First-principles data

| formula | symmetry | case | theory | maximum dynamically screened moment of a d shell in the paramagnetic state [μB] | largest instantaneous d-electron local moment [μB] | quasi-particle mass in units of the bare band mass |
|---|---|---|---|---|---|---|
| Co1 Hf1 Nb1 Si2 | I-4m2 | - | PBEsol+DMFT | 0.362 | 1.750 | 1.263 |
| μ-phase Ta7Ni6 | - | - | PBEsol+DMFT | 0.074 | 1.068 | 1.148 |
| HfNb3O8 | R-3m | - | PBEsol+DMFT | 0.813 | 1.508 | 2.658 |
| Ir2 Mn1 Sn4 | R-3m | lattice parameters set to MnIr2Al4 values | PBEsol+DMFT | 0.216 | 1.819 | 1.204 |
| Al2 Co1 Mn1 Rh2 Ti2 | P-4m2 | - | PBEsol+DMFT | 0.372 | 1.875 | 1.405 |
| Al1 Co6 Ga1 | P4/mmm | - | PBEsol+DMFT | 0.866 | 1.607 | 2.036 |
| Y5CoPd4 | P4/mmm | - | PBEsol+DMFT | 0.661 | 1.588 | 1.470 |
| Cu1 Gd1 O3 | R-3c | - | PBEsol+DMFT | 0.119 | 0.947 | 1.332 |